Simulation summary

We ran rev-vdW-DF2 on bond scission in Mo(NH2)(CO)4* to give Mo(CO)4* and NH2* on a β-Mo2N(001) slab terminated by Mo and N atoms (remark: this method puts whole depositions too far uphill; a ligand is bound by another atom than usual; a bond is so stretched that an adsorbate may be little more than its pieces) and found that its energy change of the surface reaction, each species adsorbed on its own is 0.40 eV.